DFT results

- LaCoPdSb2 in P4/nmm, (110) surface, 9.0 Å film: HSE06 density of states within about 0.2 eV of the Fermi level 0.440 states/eV per atom
- Sr2CuO2ClBr in No. 107, (100) facet, 7.9 Å thick layer: PBEsol density of states within about 0.2 eV of the Fermi level 0.430 states/eV per atom
- CoNiCu in P4/nmm, (100) surface, 6.2 Å film: HSE06 density of states within about 0.2 eV of the Fermi level 0.302 states/eV per atom, spin polarisation near the Fermi level -35.41 %, largest spin moment on one atom 2.100 μB
- YAu2Ga2 in No. 129, (100) facet, 8.5 Å thick layer: MS1 (remark: doubtful: the cells may differ in a second way, such as a distortion that only some of them made, so their differences needn't come from the stated change) density of states within about 0.2 eV of the Fermi level 0.404 states/eV per atom